Simulation summary

Formula  Symmetry  Case  Functional  Remark  Isotropic part of the surface stress tensor (positive for tension) [N/m]
SnCrGaO₆(100) surface  No. 102  top layer 3 O, then GaCrSn  r2SCAN meta-GGA  -  0.0
Au₅SrBa₅(101) surface  No. 12  top layer Au5SrBa5, then Au5SrBa5  r2SCAN meta-GGA  -  0.3
PbTe₃(111) surface  No. 123  top layer a half layer of PbTe, then 2 Te  r2SCAN+rVV10  -  0.0
AuRb(100) surface  No. 221  top layer a half layer of Rb, then Au  r2SCAN meta-GGA  The ionisation energy lies outside the usual range, so it may be wrong  -0.2
macedonite (TiPbO₃)  -  (100) surface, top layer a half layer of PbO, then TiO₂  r2SCAN meta-GGA  -  1.9
CuTlSe(100) surface  No. 129  top layer CuTlSe, then CuTlSe  r2SCAN+rVV10  -  0.1
IrRh₄Y₅(110) surface  No. 123  top layer IrRh4Y5, then IrRh4Y5  r2SCAN meta-GGA  -  2.5
AlLaBaTe₄(010) surface  No. 11  top layer Te, then BaLaAlTe₂  r2SCAN+rVV10  -  -0.2
Ba4InO  Cmcm  (010) surface, ending in half a plane of Ba over Ba  r2SCAN+rVV10  -  0.5
alpha-La₂S₃(100) surface  -  top layer S, then S and LaS  r2SCAN+rVV10  -  0.7
CuNb3O8  P21/c  (10-1) surface, ending in 4 O over Nb  r2SCAN meta-GGA  -  -0.7
Sr3RuO6  R-3  (21-34) surface, ending in Sr over SrO6, Sr and 2 Ru  r2SCAN meta-GGA  -  -0.2